harmonic transition-state theory on optB88-vdW//rev-vdW-DF2 run on the reaction cyclo[C(CHCH3)CHCHCHCH]* + O* → cyclo[C(CHCH2)CHCHCHCH]* + OH* on Rh(211) (remark: the same calculation in rev-vdW-DF2 missed its lab check on barriers) finished: log10 of the forward rate constant in s⁻¹ (200 °C, per site at unit coverages) = 0.5, log10 of the forward rate constant in s⁻¹ (300 °C, per site at unit coverages) = 2.5, log10 of the forward rate constant in s⁻¹ (400 °C, per site at unit coverages) = 4.0, log10 of the backward rate constant in s⁻¹ (300 °C, per site at unit coverages) = -1.0
harmonic transition-state theory on r2SCAN+rVV10//rev-vdW-DF2 run on the reaction cyclo[C(CHC)CHCCHCHCH]* + O* → cyclo[C(CHC)CCCHCHCH]* + OH* on Ru(0001) (remark: the same calculation in rev-vdW-DF2 missed its lab check on barriers; a much lower path may exist) finished: log10 of the forward rate constant in s⁻¹ (200 °C, per site at unit coverages) = -9.6, log10 of the forward rate constant in s⁻¹ (300 °C, per site at unit coverages) = -5.4, log10 of the forward rate constant in s⁻¹ (400 °C, per site at unit coverages) = -2.4, log10 of the backward rate constant in s⁻¹ (300 °C, per site at unit coverages) = 2.7
harmonic transition-state theory on r2SCAN+rVV10//rev-vdW-DF2 run on reaction Ir(acac)(CO)2* + O* → Ir(CO)2* + CH3C(O)2CHC(CH3)O* on Ir(211), acac: acetylacetonate (remark: the same calculation in rev-vdW-DF2 missed its lab check on barriers; the saddle is only one stage's, and another may be higher; DFT didn't follow the whole path; the saddle is mainly another motion than the bond's breaking) finished: log10 of the forward rate constant in s⁻¹ (200 °C, per site at unit coverages) = -14.8, log10 of the forward rate constant in s⁻¹ (300 °C, per site at unit coverages) = -10.3, log10 of the forward rate constant in s⁻¹ (400 °C, per site at unit coverages) = -7.1, log10 of the backward rate constant in s⁻¹ (300 °C, per site at unit coverages) = -3.7
harmonic transition-state theory on optB88-vdW//rev-vdW-DF2 run on the reaction TiCl2* → TiCl* + Cl* on Al-terminated γ-TiAl(110) (remark: the same calculation in rev-vdW-DF2 missed its lab check on barriers) finished: log10 of the forward rate constant in s⁻¹ (200 °C) = 3.3, log10 of the forward rate constant in s⁻¹ (300 °C) = 5.0, log10 of the forward rate constant in s⁻¹ (400 °C) = 6.1, log10 of the backward rate constant in s⁻¹ (300 °C, per site at unit coverages) = 11.3
harmonic transition-state theory on optB88-vdW//rev-vdW-DF2 run on the reaction SiHCl3* → SiCl3* + H* on Mo(111) (remark: the same calculation in rev-vdW-DF2 missed its lab check on barriers; it probably has a faster way to split; the saddle is mainly another motion than the bond's breaking; further bonds break past the saddle) finished: log10 of the forward rate constant in s⁻¹ (200 °C) = 12.5, log10 of the forward rate constant in s⁻¹ (300 °C) = 12.5, log10 of the forward rate constant in s⁻¹ (400 °C) = 12.5, log10 of the backward rate constant in s⁻¹ (300 °C, per site at unit coverages) = -8.1, log10 of the reaction probability per collision from the gas (300 °C) = 0.0
harmonic transition-state theory on RPBE//rev-vdW-DF2 run on NbBr4_ads → NbBr3_ads + Br_ads on silicon-terminated NbSi2(10-12) finished: log10 of the forward rate constant in s⁻¹ (200 °C) = 11.3, log10 of the forward rate constant in s⁻¹ (300 °C) = 11.5, log10 of the forward rate constant in s⁻¹ (400 °C) = 11.6
harmonic transition-state theory on RPBE//rev-vdW-DF2 run on Al(C2H5)I2_ads → Al(C2H5)I_ads + I_ads on aluminum-terminated Al3Ta(110) finished: log10 of the forward rate constant in s⁻¹ (200 °C) = 10.6, log10 of the forward rate constant in s⁻¹ (300 °C) = 11.0, log10 of the forward rate constant in s⁻¹ (400 °C) = 11.2, log10 of the backward rate constant in s⁻¹ (300 °C, per site at unit coverages) = 11.2, log10 of the reaction probability per collision from the gas (300 °C) = 0.0
harmonic transition-state theory on rev-vdW-DF2 run on conversion of adsorbed Al(CH3)3 and adsorbed RuCl2(CO)3 into adsorbed Al(CH3)3Cl and adsorbed RuCl(CO)3 on Al-terminated RuAl(100) (remark: this method missed its lab check on barriers; no saddle, as the path falls straight to the products) finished: log10 of the forward rate constant in s⁻¹ (200 °C, per site at unit coverages) = 13.0, log10 of the forward rate constant in s⁻¹ (300 °C, per site at unit coverages) = 13.0, log10 of the forward rate constant in s⁻¹ (400 °C, per site at unit coverages) = 12.8
harmonic transition-state theory on rev-vdW-DF2 run on reaction Al(C2H5)(Cp)* → Al(Cp)* + C2H5* on Al/Sc-terminated Al3Sc(111) (remark: this method missed its lab check on barriers) finished: log10 of the forward rate constant in s⁻¹ (200 °C) = 5.7, log10 of the forward rate constant in s⁻¹ (300 °C) = 6.8, log10 of the forward rate constant in s⁻¹ (400 °C) = 7.6, log10 of the backward rate constant in s⁻¹ (300 °C, per site at unit coverages) = 6.6
harmonic transition-state theory on optB88-vdW//rev-vdW-DF2 run on the reaction SiI3N(C(CH3)(NCH3))(CH3)* → SiI2N(C(CH3)(NCH3))(CH3)* + I* on Si-terminated IrSi(011) (axes b < a < c) (remark: the same calculation in rev-vdW-DF2 missed its lab check on barriers; a lower, chelated state may have been missed) finished: log10 of the forward rate constant in s⁻¹ (200 °C) = 11.8, log10 of the forward rate constant in s⁻¹ (300 °C) = 11.9, log10 of the forward rate constant in s⁻¹ (400 °C) = 12.0
harmonic transition-state theory on RPBE//rev-vdW-DF2 run on dissociation of TaCl4* into TaCl3* and Cl* on N-terminated ε-TaN(10-11) finished: log10 of the forward rate constant in s⁻¹ (200 °C) = 10.9, log10 of the forward rate constant in s⁻¹ (300 °C) = 11.2, log10 of the forward rate constant in s⁻¹ (400 °C) = 11.4, log10 of the backward rate constant in s⁻¹ (300 °C, per site at unit coverages) = 3.8
harmonic transition-state theory on rev-vdW-DF2 run on reaction Ti(N(CH3)2)3(NH3)(Cp)* → Ti(N(CH3)2)3(Cp)* + NH3* on N/Ti-terminated TiN(100) (remark: this method missed its lab check on barriers; only an estimate, as no saddle converged) finished: log10 of the forward rate constant in s⁻¹ (200 °C) = 9.6, log10 of the forward rate constant in s⁻¹ (300 °C) = 10.1, log10 of the forward rate constant in s⁻¹ (400 °C) = 10.5, log10 of the backward rate constant in s⁻¹ (300 °C, per site at unit coverages) = 6.2